## hydroxylated (101) face of α-cristobalite SiO2 with 4.9 OH nm⁻² present as single silanols, band of the rock of CH3 bonded to C (mixed with the C-O stretch of O bonded to C and Hf; the 2nd highest in wavenumber of 5 such; 2 modes per cell) at the reacting site after the step O-H* + Hf(OiPr)4 → O-Hf(OiPr)3* + iPrOH, 1.6 nm² cell
r2SCAN+rVV10 results
remark: not checked against measurements; the product may have lower forms
IR intensity per cell from the dynamic dipole normal to the surface: 5.7 km/mol